DFT results

R-3m Bi2Se3(0001) on I41/a BaWO4(112) was studied in r2SCAN+rVV10, where its ideal work of separation equals 0.353 J m-2, its closest atomic contact across the interface equals 2.86 Å and its dipole-induced potential shift at the interface equals -0.0760 eV.